Computed values

orthorhombic ordered Ge₀.₃₇₅Si₀.₆₂₅ (Cmm2, orthorhombic), -1.6% [010] uniaxial strain; Tersoff (force field) (remark: without LO-TO splitting); highest phonon wavenumber at q = 0 (without LO–TO splitting): 517 cm^-1
tetragonal YHF₂ (P4/mmm, tetragonal); r²SCAN (remark: doubtful: it includes the strain energy of another functional's geometry); E_f: -3.0 eV atom⁻¹